Formula	Symmetry	Case	Theory	Remark	Result
TaNb2W2Mo	Amm2	-	DFT (PBEsol)	-	formation energy from the elements -0.09 eV atom⁻¹
LiSrCrF6	P312	F_i⁰, calculated in a cell of 27 atoms	RS-DDH	doubtful	theoretical widest DOS gap near the Fermi level E_F 5.622 eV
Hf2TaSe6	-	V_Se⁰ (next to 3 Hf) in a sheet, relative to the pure elements, supercell of 27 atoms	HSE06 hybrid DFT	doubtful: it includes the strain energy of another functional's geometry	defect formation enthalpy ΔH_f 2.95 eV
HfZrSe2Te2	Pm	sheet, 1 layer	r²SCAN+D3(BJ)	-	average nearest-neighbor distance ⟨d_NN⟩ 2.743 Å; distance between the outermost atomic planes 3.308 Å; a-axis lattice constant 3.889 Å; b 6.729 Å
Na2TlSbI6	R3	Mg_Na (site 1 of 2), 1/8 substitution	SevenNet-0 (machine-learned potential)	-	energy of substitution 0.09 eV
Sr3MgP	Pm-3m	neutral Mg-on-Sr antisite, 40-atom cell, from the pure elements	optB88-vdW	-	defect formation enthalpy ΔH_f 1.07 eV
Nb5Au	P-1	-	r2SCAN meta-GGA	-	V/N 17.9 Å3/atom
CuAu3Ag2In4Sn2	Fmm2	-	r2SCAN meta-GGA	-	formation energy from the elements -0.12 eV atom⁻¹
Ba2MgPd4Sb3	P-4m2	neutral Sb-on-Pd antisite (site 1 of 3), 40-atom cell, from the pure elements	r²SCAN+SOC	-	defect formation enthalpy ΔH_f 1.55 eV
Ti2W2C3	C2/m	(001) surface, 10.3 Å film	SCAN+rVV10	-	density of states N(E) averaged over approximately E_F ± 0.2 eV 0.446 states/eV per atom
MgB2C2	Pnnm	V_B⁰, calculated in a cell of 60 atoms	rMS-RPBEl	-	M_tot per cell 0.999 μ_B; largest local spin magnetic moment μ_spin 0.241 μ_B
HfPd2In	P4/mmm	(001) biaxial strain ε_∥ = +1.6%, ordered-cell indexing	HSE06 hybrid DFT	-	density of states N(E) averaged over approximately E_F ± 0.4 eV 0.380 states/eV per atom